Computed values

compound, space group, case, functional, remark, result, measured
Ga3PtBa, "I4mm, #107", "neutral V_Pt defect, 25-atom host supercell", DFT (LDA), -, density of states within about 0.4 eV of the Fermi energy 0.484 states/eV per atom, -
HfY2N3, "I4/mmm, #139", "neutral V_N defect (next to 4 Hf and 2 Y), 30-atom host supercell", hybrid DFT (HSE06), -, density of states within about 0.4 eV of the Fermi energy 0.184 states/eV per atom, -
Ti8C4N3O, R-3m, -, DFT (r2SCAN), -, density of states within about 0.4 eV of the Fermi energy 0.327 states/eV per atom, -
Nb2Ta2HfC5, "R-3m, #166", "neutral V_Nb defect, 40-atom host supercell", DFT (PBEsol), -, density of states within about 0.4 eV of the Fermi energy 0.294 states/eV per atom, -
Cu3PdLa2As4, "P-4m2, #115", "Ba_La defect, substitution level 1/8", HISS, -, density of states within about 0.4 eV of the Fermi energy 0.253 states/eV per atom, -
Sn2Ru, "I4/mcm, #140", -, AM05, -, density of states within about 0.4 eV of the Fermi energy 0.659 states/eV per atom, -
Au3Pd2CuCa6, "Cmmm, #65", -, HSEsol, -, density of states within about 0.4 eV of the Fermi energy 0.423 states/eV per atom; ΔH_mix relative to Ca2PdAu (P4/mmm) and Ca2CuAu (P4/mmm) -5.787 meV atom⁻¹, -
PtRh2Zr5, "Fmmm, #69", "Fe_Rh defect, substitution level 1/8", r2SCAN+rVV10, -, density of states within about 0.4 eV of the Fermi energy 0.999 states/eV per atom, -
Ag5Pt3, "R-3m, #166", "neutral H_i defect, 32-atom host supercell", DFT (r2SCAN), -, density of states within about 0.4 eV of the Fermi energy 0.357 states/eV per atom, -
Pd14CrTe, "P4/mmm, #123", -, r2SCAN+rVV10, -, density of states within about 0.4 eV of the Fermi energy 1.158 states/eV per atom; near-EF spin polarization 21.08 %; maximum local spin moment 3.475 μ_B, -
Nb4TiC4, "I4/m, #87", "neutral Ti_Nb defect, 36-atom host supercell", BEEF-vdW, -, density of states within about 0.4 eV of the Fermi energy 0.420 states/eV per atom, -
GaPt10Ir2Mn3, "Pmm2, #25", close dopant pair, r2SCAN+rVV10, -, density of states within about 0.4 eV of the Fermi energy 0.664 states/eV per atom; near-EF spin polarization 19.75 %; total magnetic moment per cell 12.8 μ_B; maximum local spin moment 4.122 μ_B, -
Al3PtY4, "Pmm2, #25", "Ga_Pt defect, substitution level 1/4", DFT (r2SCAN), -, density of states within about 0.4 eV of the Fermi energy 0.775 states/eV per atom, -
L21 AlCu2Ti, -, "Re_Ti defect, substitution level 1/8", DFT (PBEsol), -, density of states within about 0.4 eV of the Fermi energy 0.553 states/eV per atom, -
ordered Hf0.5Ti3.5CN, "Pmm2, #25", "P_C defect (site 2 of 2), substitution level 1/8", DFT (PBEsol), -, density of states within about 0.4 eV of the Fermi energy 0.577 states/eV per atom, -
Pt8La3Ca, "R3m, #160", "neutral La_Pt defect (site 4 of 4), 48-atom host supercell", TM, -, density of states within about 0.4 eV of the Fermi energy 0.519 states/eV per atom, -
Co3Ru3Mo2, "P-6m2, #187", "Mn_Mo defect (site 2 of 2), substitution level 1/6", DFT (r2SCAN), -, density of states within about 0.4 eV of the Fermi energy 0.870 states/eV per atom, -
enargite-type Cu3SbS4, -, -, DFT (r2SCAN), -, density of states within about 0.4 eV of the Fermi energy 0.266 states/eV per atom, -
Au2ScYGe2, "P3m1, #156", -, hybrid DFT (HSE06), "doubtful: the average over energy may be far from the value at the Fermi level itself, and can even change the other way", density of states within about 0.4 eV of the Fermi energy 0.313 states/eV per atom, -
IrSn, P-3m1, "Na substituting for Sn, 1 in 18", hybrid DFT (HSE06), -, density of states within about 0.4 eV of the Fermi energy 0.291 states/eV per atom, -
Ce4Rh12Si, Im-3m, "neutral Rh vacancy (9-fold site), 34-atom cell", HSEsol, -, density of states within about 0.4 eV of the Fermi energy 0.610 states/eV per atom, -
GaAu2Mg3Ca2, "Cm, #8", "neutral V_Mg defect (next to 3 Au, 5 Ca and 4 Mg), 48-atom host supercell", r2SCAN+SOC, -, density of states within about 0.4 eV of the Fermi energy 0.457 states/eV per atom, -
Ti5ZrC6, "P-3m1, #164", "neutral V_Ti defect (site 3 of 3), 48-atom host supercell", DFT (LDA), doubtful: the cell's symmetry or starting geometry may have kept it from a lower structure, density of states within about 0.4 eV of the Fermi energy 0.247 states/eV per atom, -
Y2CoZn, Fm-3m, -, r2SCAN+rVV10, -, density of states within about 0.4 eV of the Fermi energy 0.670 states/eV per atom, -
SnBa3N, "P63/mmc, #194", "neutral V_Ba defect, 30-atom host supercell", DFT (PBEsol), -, density of states within about 0.4 eV of the Fermi energy 0.901 states/eV per atom, -
InTiHf2C, "P4/mmm, #123", "neutral V_C defect, 30-atom host supercell", DFT (r2SCAN), -, density of states within about 0.4 eV of the Fermi energy 0.695 states/eV per atom, -
Ba2Pd4Sn3Bi, C222, -, mBEEF, -, density of states within about 0.4 eV of the Fermi energy 0.482 states/eV per atom, -
V6HfP4, "P-6m2, #187", -, DFT (r2SCAN), -, density of states within about 0.4 eV of the Fermi energy 0.788 states/eV per atom, -
Sn3Np, "P4/mmm, #123", -, DFT (PBEsol), -, density of states within about 0.4 eV of the Fermi energy 1.782 states/eV per atom; maximum local spin moment 3.660 μ_B, "Sn3Np (AuCu3 type, Pm-3m): ordered moment = 0.29 μB (for Np, from Mössbauer effect, not neutrons)"
Al2CuPtRu2, "P4/mmm, #123", "Zn_Pt defect, substitution level 1/4", DFT (r2SCAN), -, density of states within about 0.4 eV of the Fermi energy 0.743 states/eV per atom, -
Ti2As, "P31m, #157", "Sc_Ti defect (12-fold site), substitution level 1/18", DFT (PBEsol), -, density of states within about 0.4 eV of the Fermi energy 0.873 states/eV per atom, -
Sn2SiGe2, Cm, "P substituting for Ge (next to 1 Ge, 1 Si and 2 Sn), 25% P", hybrid DFT (HSE06), -, density of states within about 0.4 eV of the Fermi energy 0.192 states/eV per atom, -